Computed values

## rhombohedral Mg$_2$Ni$_3$P [R$\bar{3}$m, no. 166], +0.5% uniaxial strain along [0001]
DFT (PBEsol) results
volume: 12.6 Å³/atom

## WSSe, nanosheet, +1% biaxial strain in its plane
DFT (PBEsol) results
remark: doubtful
electron affinity: 3.40 eV

## monoclinic LiInBr$_2$I$_2$ [P2/m, no. 10]
PBE+D3(BJ) results
remark: doubtful
hole mass (harmonic mean over directions): 0.854 m_e

## trigonal GaAlAsSb [P3m1, no. 156]
SCAN results
lowest optical phonon at the zone centre (negative if imaginary): 72.24 cm⁻¹